Computed values

HSE06 run on monoclinic hafnia [P21/c], indium at the hafnium position paired with lutetium at the hafnium position, charge -1, spin 1/2, about C1 symmetry, nucleus: O with 2 Hf at 2.00 to 2.09 Å and 1 Lu at 2.15 Å, 2.83 Å from the atom with the most spin (remark: this charge is never the stable one) finished: ¹⁷O isotropic hyperfine coupling constant = -4.57 MHz, axial component of the ¹⁷O hyperfine tensor, (A∥ − A_iso)/2 = -4.03 MHz, quadrupolar coupling constant χ of oxygen-17 = 1.00 MHz, ηQ = 0.18, atomic spin population (Voronoi partitioning) = 0.021 electrons, s contribution to the site's PAW-sphere spin magnetisation = 0.001 electrons